Relaxed structures from a DFT study of interstitial Pt at the 30° Shockley partial in Si (Fd-3m)

They can include metastable forms and reference structures, such as a clean host or a free molecule. Learned potentials proposed many of the starting structures, and made any amorphous part.

The defect in the dipole's cell (PtSi576, charge +2, net moment 0.2 μB), relaxed in r2SCAN:
577
Lattice="20.5541 -18.8822 0.9265 19.5229 18.8822 -0.7957 0 0 15.3992" pbc="T T T"
Si 11.99 9.026 -0.325
Si 27.566 9.828 -0.263
Si 16.5 5.884 -0.154
Si 25.382 6.673 -0.177
Si 25.361 9.022 -0.184
Si 14.232 9.8 -0.204
Si 14.261 12.166 -0.178
Si 21.018 2.742 -0.051
Si 16.55 3.529 -0.088
Si 23.226 3.531 -0.076
Si 23.172 5.884 -0.127
Si 18.725 6.662 -0.123
Si 18.708 9.018 -0.134
Si 20.931 9.803 -0.132
Si 20.942 12.16 -0.098
Si 23.16 12.948 -0.127
Si 16.499 12.951 -0.112
Si 16.559 15.312 -0.029
Si 23.206 15.305 -0.049
Si 18.803 16.108 -0.005
Si 12.376 -0.408 0.14
Si 14.549 0.391 0.066
Si 21.118 0.388 0.055
Si 25.755 -2.743 0.242
Si 12.42 -2.774 0.266
Si 28.086 -6.66 0.394
Si 10.286 -6.029 0.439
Si 10.281 -3.721 0.438
Si 30.327 -3.445 0.424
Si 30.321 -5.837 0.493
Si 8.046 -6.722 0.558
Si 5.884 -2.77 0.679
Si 32.597 -2.717 0.837
Si 5.955 -0.39 0.852
Si 3.79 0.414 0.95
Si 39.555 -0.407 1.079
Si 37.364 0.401 1.137
Si 4.066 2.768 1.171
Si 6.333 3.532 1.245
Si 32.823 -0.377 1.295
Si 6.377 5.897 1.32
Si 33.113 3.622 1.456
Si 33.133 5.96 1.493
Si 8.625 6.648 1.516
Si 28.699 6.721 1.612
Si 28.686 9.059 1.634
Si 10.873 9.837 1.572
Si 9.184 -0.62 1.717
Si 10.948 2.696 1.679
Si 30.907 2.877 1.655
Si 13.134 5.878 1.676
Si 26.504 5.899 1.736
Si 15.357 9.022 1.733
Si 24.349 2.747 1.847
Si 13.172 3.516 1.759
Si 26.548 3.546 1.783
Si 19.843 5.878 1.81
Si 15.366 6.661 1.755
Si 22.06 6.662 1.8
Si 22.038 9.016 1.789
Si 17.587 9.806 1.784
Si 24.253 9.799 1.751
Si 24.254 12.148 1.779
Si 17.605 12.167 1.817
Si 19.834 12.952 1.833
Si 28.831 -0.376 1.934
Si 24.476 0.393 1.93
Si 17.679 2.743 1.859
Si 19.897 3.524 1.865
Si 19.884 15.31 1.915
Si 22.11 16.108 1.89
Si 15.594 -0.397 2.04
Si 22.27 -0.398 1.97
Si 11.245 0.371 2.038
Si 17.801 0.391 2
Si 17.967 -16.11 2.112
Si 20.192 -15.314 2.089
Si 20.171 -3.532 2.106
Si 15.723 -2.75 2.127
Si 22.387 -2.751 2.106
Si 20.241 -12.956 2.16
Si 22.471 -12.175 2.172
Si 15.82 -12.144 2.218
Si 15.82 -9.796 2.238
Si 22.486 -9.815 2.199
Si 18.037 -9.019 2.197
Si 24.718 -9.039 2.242
Si 18.013 -6.667 2.181
Si 24.705 -6.677 2.216
Si 13.568 -5.898 2.246
Si 20.231 -5.887 2.168
Si 13.523 -3.546 2.193
Si 26.896 -3.528 2.204
Si 26.936 -5.891 2.29
Si 9.172 -2.878 2.331
Si 29.12 -2.704 2.277
Si 30.89 0.617 2.264
Si 29.198 -9.853 2.397
Si 11.384 -9.054 2.358
Si 11.372 -6.718 2.377
Si 31.447 -6.663 2.451
Si 6.942 -5.954 2.502
Si 6.966 -3.616 2.552
Si 33.695 -5.911 2.657
Si 33.743 -3.546 2.736
Si 7.256 0.369 2.7
Si 36.01 -2.775 2.828
Si 2.716 -0.405 2.865
Si 0.525 0.401 2.923
Si 36.287 -0.42 3.05
Si 34.122 0.384 3.145
Si 7.477 2.708 3.153
Si 34.199 2.766 3.325
Si 32.026 6.723 3.436
Si 9.747 3.433 3.535
Si 29.791 3.719 3.546
Si 9.75 5.823 3.474
Si 29.787 6.028 3.547
Si 11.989 9.024 3.524
Si 11.986 6.644 3.573
Si 14.228 9.802 3.644
Si 27.581 9.812 3.587
Si 14.316 2.736 3.725
Si 27.651 2.773 3.71
Si 16.495 5.877 3.695
Si 23.182 5.883 3.722
Si 18.72 6.661 3.725
Si 25.393 6.675 3.67
Si 18.706 9.02 3.709
Si 25.368 9.025 3.666
Si 20.929 9.805 3.716
Si 14.251 12.169 3.665
Si 20.944 12.164 3.746
Si 16.489 12.95 3.745
Si 23.165 12.951 3.718
Si 27.689 0.407 3.826
Si 21.027 2.742 3.798
Si 16.543 3.521 3.763
Si 23.236 3.528 3.772
Si 16.537 15.31 3.833
Si 23.217 15.31 3.785
Si 18.955 -0.394 3.916
Si 25.518 -0.397 3.902
Si 14.438 0.387 3.947
Si 21.16 0.389 3.894
Si 18.78 16.106 3.852
Si 21.276 -16.113 4.007
Si 23.517 -15.32 4.027
Si 19.054 -2.748 4.023
Si 12.224 -0.425 4.047
Si 16.881 -15.31 4.057
Si 16.917 -12.952 4.121
Si 23.575 -12.96 4.1
Si 19.136 -12.168 4.092
Si 19.143 -9.811 4.119
Si 21.367 -9.032 4.119
Si 21.345 -6.675 4.101
Si 16.901 -5.887 4.107
Si 23.57 -5.898 4.124
Si 16.845 -3.535 4.052
Si 23.507 -3.542 4.051
Si 12.414 -2.77 4.125
Si 25.721 -2.746 4.081
Si 25.817 -12.188 4.161
Si 25.84 -9.82 4.18
Si 14.71 -9.019 4.171
Si 14.69 -6.671 4.159
Si 28.084 -6.665 4.24
Si 12.506 -9.827 4.252
Si 28.08 -9.043 4.293
Si 10.242 -5.907 4.296
Si 30.321 -5.846 4.334
Si 10.224 -3.547 4.303
Si 30.33 -3.459 4.261
Si 8.045 -6.723 4.41
Si 5.918 -2.789 4.515
Si 32.615 -2.741 4.645
Si 6.13 -0.428 4.638
Si 30.929 0.608 4.719
Si 3.921 0.393 4.75
Si 32.976 -0.414 5.033
Si 39.491 -0.409 4.967
Si 37.298 0.398 5.031
Si 4.083 2.756 5.008
Si 6.345 3.52 5.077
Si 6.382 5.887 5.16
Si 33.131 3.612 5.269
Si 33.139 5.953 5.335
Si 30.93 2.861 5.376
Si 8.628 6.642 5.361
Si 10.868 9.83 5.42
Si 10.919 2.681 5.544
Si 13.124 5.864 5.528
Si 28.696 6.724 5.51
Si 28.687 9.061 5.508
Si 13.156 3.498 5.613
Si 26.543 3.549 5.636
Si 26.499 5.902 5.594
Si 15.36 6.648 5.603
Si 22.061 6.662 5.645
Si 15.357 9.008 5.573
Si 22.036 9.016 5.636
Si 17.588 9.796 5.631
Si 24.251 9.797 5.6
Si 24.248 12.147 5.631
Si 28.971 -0.355 5.678
Si 17.684 2.745 5.706
Si 24.345 2.747 5.707
Si 19.9 3.526 5.712
Si 19.844 5.881 5.655
Si 17.61 12.156 5.659
Si 19.838 12.949 5.679
Si 19.899 15.307 5.749
Si 22.125 16.109 5.727
Si 15.63 -0.397 5.845
Si 17.828 0.393 5.822
Si 24.443 0.393 5.826
Si 20.18 -15.316 5.944
Si 22.246 -0.4 5.85
Si 17.952 -16.114 5.967
Si 20.234 -12.958 6.011
Si 22.464 -12.174 6.024
Si 22.482 -9.814 6.048
Si 18.037 -9.021 6.048
Si 18.011 -6.668 6.035
Si 20.229 -5.889 6.021
Si 13.531 -3.55 6.043
Si 20.17 -3.534 5.961
Si 26.873 -3.521 6.032
Si 15.729 -2.75 5.969
Si 22.385 -2.753 5.963
Si 11.087 0.351 5.987
Si 15.823 -12.145 6.056
Si 15.82 -9.797 6.085
Si 24.715 -9.037 6.092
Si 24.704 -6.675 6.064
Si 13.573 -5.901 6.088
Si 26.936 -5.887 6.133
Si 29.09 -2.693 6.074
Si 29.195 -9.859 6.244
Si 11.384 -9.057 6.177
Si 11.376 -6.722 6.175
Si 31.432 -6.671 6.299
Si 9.141 -2.869 6.307
Si 6.934 -5.956 6.355
Si 6.941 -3.619 6.428
Si 33.679 -5.921 6.505
Si 33.71 -3.558 6.577
Si 35.968 -2.764 6.688
Si 2.777 -0.405 6.663
Si 0.581 0.399 6.733
Si 7.087 0.397 6.651
Si 36.143 -0.403 6.935
Si 9.139 -0.617 6.961
Si 7.445 2.725 7.023
Si 33.935 0.407 7.05
Si 34.156 2.776 7.183
Si 9.741 5.826 7.328
Si 32.025 6.733 7.272
Si 9.73 3.44 7.392
Si 29.855 3.546 7.382
Si 29.831 5.909 7.39
Si 11.981 6.639 7.423
Si 11.986 9.016 7.37
Si 27.565 9.828 7.436
Si 16.499 5.885 7.545
Si 25.382 6.672 7.523
Si 25.361 9.022 7.516
Si 14.232 9.781 7.485
Si 14.265 12.142 7.486
Si 27.847 0.423 7.623
Si 14.329 2.737 7.572
Si 21.018 2.742 7.65
Si 27.662 2.769 7.554
Si 16.55 3.529 7.612
Si 23.227 3.531 7.624
Si 23.172 5.884 7.573
Si 18.725 6.663 7.575
Si 18.707 9.019 7.56
Si 20.929 9.804 7.566
Si 20.939 12.162 7.597
Si 16.5 12.935 7.589
Si 23.157 12.949 7.569
Si 16.56 15.294 7.641
Si 23.194 15.306 7.64
Si 25.634 -0.394 7.724
Si 18.806 16.105 7.688
Si 21.29 -16.114 7.846
Si 12.376 -0.408 7.84
Si 18.913 -0.396 7.778
Si 14.549 0.391 7.766
Si 21.119 0.388 7.756
Si 16.854 -15.306 7.904
Si 23.529 -15.324 7.865
Si 23.579 -12.964 7.943
Si 19.13 -12.169 7.942
Si 16.838 -3.532 7.904
Si 23.522 -3.535 7.905
Si 19.046 -2.748 7.876
Si 25.746 -2.745 7.935
Si 16.905 -12.948 7.968
Si 25.821 -12.197 8.005
Si 19.144 -9.811 7.968
Si 25.836 -9.829 8.026
Si 14.706 -9.024 8.019
Si 21.369 -9.03 7.97
Si 14.68 -6.675 8.011
Si 21.352 -6.672 7.951
Si 16.892 -5.886 7.958
Si 23.578 -5.893 7.975
Si 12.419 -2.774 7.966
Si 12.49 -9.805 8.097
Si 28.074 -9.053 8.141
Si 28.069 -6.674 8.089
Si 10.285 -6.029 8.138
Si 10.281 -3.721 8.138
Si 30.216 -3.464 8.06
Si 30.302 -5.854 8.18
Si 8.046 -6.722 8.257
Si 5.876 -2.77 8.372
Si 32.456 -2.764 8.425
Si 5.951 -0.39 8.549
Si 3.785 0.411 8.646
Si 39.546 -0.409 8.777
Si 37.355 0.422 8.803
Si 4.061 2.764 8.868
Si 6.328 3.527 8.944
Si 32.827 -0.414 8.989
Si 6.37 5.89 9.019
Si 33.105 3.644 9.126
Si 33.129 5.979 9.182
Si 8.619 6.636 9.216
Si 28.699 6.724 9.309
Si 28.686 9.061 9.333
Si 10.857 9.807 9.268
Si 9.183 -0.62 9.416
Si 10.947 2.695 9.379
Si 30.91 2.876 9.357
Si 13.134 5.877 9.376
Si 26.505 5.899 9.436
Si 15.357 9.023 9.432
Si 24.35 2.747 9.548
Si 13.171 3.515 9.459
Si 26.549 3.546 9.484
Si 19.842 5.88 9.509
Si 15.366 6.661 9.455
Si 22.059 6.663 9.499
Si 22.037 9.017 9.488
Si 17.59 9.8 9.483
Si 24.252 9.8 9.45
Si 24.253 12.15 9.477
Si 17.613 12.159 9.515
Si 19.839 12.951 9.532
Si 28.833 -0.37 9.629
Si 24.479 0.393 9.632
Si 17.679 2.744 9.559
Si 19.897 3.525 9.565
Si 19.889 15.308 9.612
Si 22.113 16.108 9.586
Si 15.594 -0.397 9.74
Si 22.272 -0.398 9.672
Si 11.244 0.371 9.738
Si 17.801 0.392 9.7
Si 17.968 -16.095 9.793
Si 20.196 -15.31 9.784
Si 20.175 -3.531 9.809
Si 15.723 -2.75 9.827
Si 22.392 -2.75 9.811
Si 20.242 -12.952 9.857
Si 22.472 -12.174 9.87
Si 15.824 -12.143 9.91
Si 15.822 -9.795 9.934
Si 22.486 -9.814 9.898
Si 18.039 -9.018 9.895
Si 24.718 -9.039 9.941
Si 18.014 -6.665 9.88
Si 24.704 -6.677 9.916
Si 13.568 -5.899 9.945
Si 20.233 -5.886 9.868
Si 13.524 -3.547 9.893
Si 26.881 -3.529 9.904
Si 26.936 -5.892 9.99
Si 9.167 -2.879 10.029
Si 29.1 -2.699 9.96
Si 30.907 0.611 9.955
Si 29.183 -9.869 10.095
Si 11.385 -9.056 10.052
Si 11.372 -6.719 10.074
Si 31.419 -6.702 10.142
Si 6.94 -5.954 10.2
Si 6.96 -3.615 10.248
Si 33.365 -3.757 10.319
Si 33.697 -6.033 10.353
Si 7.255 0.369 10.399
Si 36.266 -2.737 10.574
Si 2.715 -0.405 10.563
Si 0.523 0.403 10.62
Si 36.374 -0.344 10.778
Si 34.126 0.637 10.791
Si 7.476 2.708 10.853
Pt 34.217 -1.695 11.028
Si 34.213 2.949 11.047
Si 32.024 6.731 11.133
Si 9.746 3.433 11.236
Si 29.791 3.726 11.242
Si 9.75 5.823 11.175
Si 29.786 6.034 11.245
Si 11.989 9.025 11.226
Si 11.986 6.645 11.275
Si 14.232 9.801 11.348
Si 27.58 9.814 11.286
Si 14.315 2.737 11.425
Si 27.654 2.773 11.411
Si 16.494 5.881 11.397
Si 23.182 5.884 11.421
Si 18.72 6.662 11.425
Si 25.393 6.676 11.37
Si 18.707 9.019 11.411
Si 25.367 9.026 11.365
Si 20.929 9.805 11.415
Si 14.268 12.17 11.394
Si 20.946 12.163 11.447
Si 23.167 12.951 11.418
Si 27.703 0.406 11.53
Si 21.026 2.743 11.498
Si 16.542 3.524 11.464
Si 23.235 3.529 11.472
Si 16.513 12.934 11.451
Si 23.217 15.31 11.486
Si 18.955 -0.393 11.616
Si 25.527 -0.395 11.604
Si 14.437 0.388 11.647
Si 21.16 0.39 11.594
Si 16.625 15.285 11.59
Si 18.84 16.108 11.578
Si 21.274 -16.111 11.706
Si 23.517 -15.319 11.726
Si 19.055 -2.747 11.724
Si 12.223 -0.425 11.747
Si 16.932 -15.27 11.759
Si 23.575 -12.959 11.8
Si 16.931 -12.92 11.822
Si 19.152 -12.151 11.792
Si 19.151 -9.797 11.818
Si 21.375 -9.024 11.82
Si 21.351 -6.668 11.802
Si 16.902 -5.886 11.806
Si 23.577 -5.893 11.827
Si 16.846 -3.534 11.751
Si 23.519 -3.537 11.758
Si 12.412 -2.77 11.823
Si 25.739 -2.742 11.796
Si 25.817 -12.188 11.861
Si 12.506 -9.821 11.95
Si 25.839 -9.82 11.88
Si 14.712 -9.02 11.869
Si 14.691 -6.671 11.858
Si 28.086 -6.666 11.941
Si 30.303 -3.467 11.941
Si 28.08 -9.045 11.994
Si 10.242 -5.909 11.994
Si 30.328 -5.854 12.034
Si 10.221 -3.549 12.001
Si 8.044 -6.722 12.109
Si 5.918 -2.789 12.214
Si 6.131 -0.427 12.336
Si 3.923 0.394 12.449
Si 30.938 0.623 12.398
Si 32.548 -2.752 12.452
Si 39.506 -0.403 12.674
Si 4.083 2.758 12.708
Si 32.985 -0.358 12.794
Si 37.324 0.444 12.771
Si 6.345 3.522 12.777
Si 6.384 5.89 12.86
Si 33.118 3.662 13.011
Si 33.136 5.993 13.047
Si 30.93 2.872 13.072
Si 8.63 6.645 13.061
Si 10.872 9.838 13.123
Si 10.92 2.682 13.244
Si 13.125 5.867 13.23
Si 28.696 6.726 13.209
Si 28.686 9.063 13.207
Si 13.156 3.5 13.314
Si 26.543 3.549 13.336
Si 26.499 5.902 13.294
Si 15.36 6.654 13.307
Si 22.061 6.663 13.344
Si 15.357 9.015 13.284
Si 22.037 9.016 13.336
Si 17.591 9.793 13.337
Si 24.251 9.798 13.299
Si 24.249 12.147 13.332
Si 28.991 -0.356 13.383
Si 17.683 2.745 13.405
Si 24.345 2.748 13.406
Si 19.899 3.527 13.411
Si 19.844 5.881 13.356
Si 17.619 12.15 13.373
Si 19.846 12.948 13.383
Si 22.145 16.109 13.439
Si 15.629 -0.397 13.544
Si 22.248 -0.399 13.549
Si 17.826 0.394 13.52
Si 24.446 0.394 13.526
Si 19.929 15.306 13.477
Si 20.197 -15.301 13.648
Si 17.969 -16.079 13.688
Si 20.243 -12.944 13.714
Si 22.472 -12.165 13.725
Si 22.489 -9.806 13.749
Si 18.041 -9.015 13.749
Si 18.013 -6.664 13.735
Si 20.231 -5.886 13.721
Si 13.53 -3.551 13.741
Si 20.172 -3.532 13.661
Si 15.727 -2.751 13.668
Si 22.389 -2.751 13.665
Si 11.087 0.351 13.687
Si 15.831 -12.136 13.763
Si 15.824 -9.79 13.787
Si 24.722 -9.03 13.794
Si 24.714 -6.667 13.766
Si 13.573 -5.902 13.787
Si 26.949 -5.879 13.838
Si 26.909 -3.512 13.75
Si 29.148 -2.688 13.817
Si 29.198 -9.855 13.946
Si 11.385 -9.058 13.879
Si 11.376 -6.723 13.875
Si 31.441 -6.662 14.008
Si 9.141 -2.869 14.007
Si 6.934 -5.956 14.056
Si 6.941 -3.619 14.128
Si 33.688 -5.914 14.226
Si 33.737 -3.551 14.328
Si 35.996 -2.76 14.386
Si 2.786 -0.404 14.365
Si 0.593 0.405 14.438
Si 7.088 0.398 14.351
Si 36.163 -0.398 14.648
Si 9.139 -0.617 14.661
Si 7.447 2.726 14.722
Si 33.967 0.446 14.779
Si 34.17 2.806 14.896
Si 9.743 5.83 15.028
Si 32.023 6.739 14.992
Si 9.731 3.443 15.092
Si 29.852 3.548 15.082
Si 29.83 5.911 15.089
Si 11.982 6.647 15.124
Si 27.852 0.421 15.325
Si 14.329 2.737 15.271
Si 27.662 2.767 15.253
Si 25.637 -0.393 15.422
Si 18.913 -0.395 15.476
Si 21.296 -16.109 15.553
Si 16.867 -15.289 15.623
Si 23.534 -15.319 15.567
Si 23.584 -12.959 15.645
Si 19.137 -12.162 15.646
Si 16.836 -3.532 15.602
Si 23.528 -3.533 15.604
Si 19.044 -2.748 15.574
Si 16.912 -12.936 15.68
Si 25.825 -12.191 15.706
Si 19.147 -9.805 15.67
Si 25.845 -9.822 15.728
Si 14.706 -9.023 15.722
Si 21.372 -9.026 15.671
Si 14.68 -6.674 15.712
Si 21.354 -6.669 15.651
Si 16.892 -5.885 15.658
Si 23.581 -5.891 15.675
Si 12.489 -9.801 15.805
Si 28.083 -9.041 15.843
